Simulation summary

* ZnCd2Te3 in #44: HSE06@PBE calculated electronic band gap 1.63 eV